Computed values

Within AMSET without the carriers' screening of phonons (r²SCAN's bands fitted to HSE06's, with spin-orbit coupling), Cs₂CuSbCl₆ in No. 225 (temperature: 300, bands: hse06, carriers: electrons, doping: 19) is found to have an n-type Seebeck coefficient S (10¹⁹ cm⁻³, 300 K, AMSET) of -271 uV/K, a maximum n-type power factor at room temperature (AMSET) of 3.8 μW/(cm K²), an n-type PF_max at room temperature (AMSET, best axis) of 3.8 μW/(cm K²), an n-type power factor anisotropy at room temperature (AMSET, best-axis peak over worst-axis value at the same doping) of 1.0 and a maximum n-type thermoelectric figure of merit at room temperature for an assumed κL of 0.10.

Within DFT (r2SCAN), MoZnGa₂Ge in No. 12 is found to have a ΔHf of -0.05 eV atom⁻¹.

Measurements on Ge3As2Te6 (trigonal, R-3m) find a density of 6.29 g/cm³ (X-ray density). Within rev-vdW-DF2, Ge₃As₂Te₆ in No. 12 is found to have a crystallographic density Dx of 6.20 g/cm3 and a decomposition energy (negative if stable) of 7 meV atom⁻¹.

Within DFT (r2SCAN), chalcopyrite BeSnAs₂ is found to have a r2SCAN phonon thermal conductivity in the a direction at room temperature from Boltzmann transport theory of 26.69 W/m-K, a lattice thermal conductivity along the b axis at room temperature (BTE, r2SCAN) of 26.69 W/m-K, a κL,c(300 K) from DFT (r2SCAN) + phonon BTE of 24.05 W/m-K, a MFP below which phonons contribute 50% of κ_lat at room temperature (r²SCAN, BTE) of 237.0 nm, an isotope-pure κph at room temperature, averaged over directions (BTE, r2SCAN) of 27.64 W/m-K and a four-phonon contribution to the total scattering rate of heat-carrying phonons at room temperature (BTE, r2SCAN) of 7.5 %.